Calculated properties

| Crystal | Space group | System | Method | Remark | Result |
|---|---|---|---|---|---|
| cubic Ba2BiTaO6 | - | free holes | r²SCAN + SOC | - | largest ratio of power factor to scattering time at 600 K with a thermopower of at least 100 μV/K in magnitude 28 ×10¹⁰ W/(m K² s) |
| PtN2 | Pa-3 | holes | HSE06 + SOC | - | maximum S²σ/τ at 300 K 27 ×10¹⁰ W/(m K² s); maximum S²σ/τ at 600 K 83 ×10¹⁰ W/(m K² s); maximum S²σ/τ at 900 K 150 ×10¹⁰ W/(m K² s) |
| SrPdP2O7 | Imma | free holes | HSE06 + SOC | - | maximum S²σ/τ at 300 K 24 ×10¹⁰ W/(m K² s); maximum S²σ/τ at 600 K 33 ×10¹⁰ W/(m K² s); maximum S²σ/τ at 900 K 39 ×10¹⁰ W/(m K² s) |
| Al2BiAs | I-42d | negative charge carriers (e⁻) | HSE06 + SOC | - | maximum S²σ/τ at 300 K 12 ×10¹⁰ W/(m K² s); maximum S²σ/τ at 600 K 43 ×10¹⁰ W/(m K² s); maximum S²σ/τ at 900 K 84 ×10¹⁰ W/(m K² s) |
| HfGeO4 | I41/a | electrons | r²SCAN + SOC | - | maximum S²σ/τ at 300 K 19 ×10¹⁰ W/(m K² s); maximum S²σ/τ at 600 K 45 ×10¹⁰ W/(m K² s); maximum S²σ/τ at 900 K 63 ×10¹⁰ W/(m K² s) |
| orthorhombic LaS2 | - | negative charge carriers (e⁻) | HSE06 + SOC | - | maximum S²σ/τ at 300 K 2.7 ×10¹⁰ W/(m K² s); maximum S²σ/τ at 600 K 7.2 ×10¹⁰ W/(m K² s); maximum S²σ/τ at 900 K 13 ×10¹⁰ W/(m K² s) |
| MgBeSn2P4 | I-4 | negative charge carriers (e⁻) | HSE06 + SOC | - | maximum S²σ/τ at 300 K 16 ×10¹⁰ W/(m K² s); maximum S²σ/τ at 600 K 56 ×10¹⁰ W/(m K² s); maximum S²σ/τ at 900 K 99 ×10¹⁰ W/(m K² s) |
| WO3 | Pbcm | free holes | HSE06 + SOC | - | maximum S²σ/τ at 300 K 16 ×10¹⁰ W/(m K² s); maximum S²σ/τ at 600 K 45 ×10¹⁰ W/(m K² s); maximum S²σ/τ at 900 K 71 ×10¹⁰ W/(m K² s) |
| Sr2NH | R-3m | negative charge carriers (e⁻) | HSE06 + SOC | - | maximum S²σ/τ at 300 K 11 ×10¹⁰ W/(m K² s); maximum S²σ/τ at 600 K 30 ×10¹⁰ W/(m K² s); maximum S²σ/τ at 900 K 52 ×10¹⁰ W/(m K² s) |
| NaCaSiO3(OH) | P21 | holes | r²SCAN + SOC | The holes are so heavy that they may hop rather than move in bands, which the calculation assumes | maximum S²σ/τ at 300 K 14 ×10¹⁰ W/(m K² s); maximum S²σ/τ at 600 K 17 ×10¹⁰ W/(m K² s); maximum S²σ/τ at 900 K 16 ×10¹⁰ W/(m K² s) |
| Sb2TeS2 | R3m | negative charge carriers (e⁻) | HSE06 + SOC | - | largest ratio of power factor to scattering time at 300 K with a thermopower of at least 100 μV/K in magnitude 2.9 ×10¹⁰ W/(m K² s); largest ratio of power factor to scattering time at 600 K with a thermopower of at least 100 μV/K in magnitude 8.5 ×10¹⁰ W/(m K² s) |
| Ba2Ca2Bi2Se | I4/mmm | free holes | HSE06 + SOC | - | maximum S²σ/τ at 300 K 6.7 ×10¹⁰ W/(m K² s); maximum S²σ/τ at 600 K 14 ×10¹⁰ W/(m K² s); maximum S²σ/τ at 900 K 19 ×10¹⁰ W/(m K² s) |
| La2BiO5 | P21/c | free holes | HSE06 + SOC | - | maximum S²σ/τ at 300 K 12 ×10¹⁰ W/(m K² s); maximum S²σ/τ at 600 K 18 ×10¹⁰ W/(m K² s); maximum S²σ/τ at 900 K 16 ×10¹⁰ W/(m K² s) |
| Cu2CdSnTe3S | Cm | electrons | r²SCAN + SOC | The undoped crystal's own electrons and holes change the coefficient by 10 μV/K or more up to 10¹⁸ per cm³ at 300 K, up to 10¹⁹ at 600 K and up to 10¹⁹ at 900 K, and the second set's often at heavier doping and lower temperature too. Those values hang on the gap, and on giving electrons and holes the same relaxation time. r2SCAN usually makes a gap too narrow. HSE06 gives these bands a gap of 0.62 eV | largest ratio of power factor to scattering time at 600 K with a thermopower of at least 100 μV/K in magnitude 8.6 ×10¹⁰ W/(m K² s) |
| ordered ZnTe0.5S0.5 | P-4m2 | negative charge carriers (e⁻) | r²SCAN + SOC | - | largest ratio of power factor to scattering time at 900 K with a thermopower of at least 100 μV/K in magnitude 8.4 ×10¹⁰ W/(m K² s) |
| InGaTeO6 | P-31c | electrons | HSE06 + SOC | - | maximum S²σ/τ at 300 K 2.1 ×10¹⁰ W/(m K² s); maximum S²σ/τ at 600 K 5.9 ×10¹⁰ W/(m K² s); maximum S²σ/τ at 900 K 10 ×10¹⁰ W/(m K² s) |
| Sb2O2(SO4) | P21212 | electrons | HSE06 + SOC | - | largest ratio of power factor to scattering time at 300 K with a thermopower of at least 100 μV/K in magnitude 13 ×10¹⁰ W/(m K² s) |
| Y4N2SeS2 | C2/m | negative charge carriers (e⁻) | r²SCAN + SOC | - | maximum S²σ/τ at 300 K 8.7 ×10¹⁰ W/(m K² s); maximum S²σ/τ at 600 K 18 ×10¹⁰ W/(m K² s); maximum S²σ/τ at 900 K 25 ×10¹⁰ W/(m K² s) |
| Ba3GeO5 | I4/mcm | free holes | HSE06 + SOC | - | maximum S²σ/τ at 300 K 44 ×10¹⁰ W/(m K² s); maximum S²σ/τ at 600 K 76 ×10¹⁰ W/(m K² s); maximum S²σ/τ at 900 K 90 ×10¹⁰ W/(m K² s) |
| CdBeTe2 | Cm | electrons | HSE06 + SOC | - | largest ratio of power factor to scattering time at 300 K with a thermopower of at least 100 μV/K in magnitude 17 ×10¹⁰ W/(m K² s) |
| CuInP2Se6 | P-31c | negative charge carriers (e⁻) | r²SCAN + SOC | The undoped crystal's own electrons and holes change the coefficient by 10 μV/K or more up to 10¹⁸ per cm³ at 600 K and up to 10¹⁹ at 900 K, and the second set's often at heavier doping and lower temperature too. Those values hang on the gap, and on giving electrons and holes the same relaxation time. r2SCAN usually makes a gap too narrow. HSE06 gives these bands a gap of 1.22 eV | largest ratio of power factor to scattering time at 300 K with a thermopower of at least 100 μV/K in magnitude 1.9 ×10¹⁰ W/(m K² s); largest ratio of power factor to scattering time at 600 K with a thermopower of at least 100 μV/K in magnitude 12 ×10¹⁰ W/(m K² s) |
| CaZnOSe | P63mc | negative charge carriers (e⁻) | HSE06 + SOC | - | maximum S²σ/τ at 300 K 1.9 ×10¹⁰ W/(m K² s); maximum S²σ/τ at 600 K 5.3 ×10¹⁰ W/(m K² s); maximum S²σ/τ at 900 K 9.5 ×10¹⁰ W/(m K² s) |
| Rb2SeCl6 | Fm-3m | negative charge carriers (e⁻) | r²SCAN + SOC | - | maximum S²σ/τ at 300 K 12 ×10¹⁰ W/(m K² s); maximum S²σ/τ at 600 K 29 ×10¹⁰ W/(m K² s); maximum S²σ/τ at 900 K 40 ×10¹⁰ W/(m K² s) |
| TlCuHfSe3 | Cmcm | electrons | HSE06 + SOC | - | maximum S²σ/τ at 300 K 35 ×10¹⁰ W/(m K² s); maximum S²σ/τ at 600 K 62 ×10¹⁰ W/(m K² s); maximum S²σ/τ at 900 K 79 ×10¹⁰ W/(m K² s) |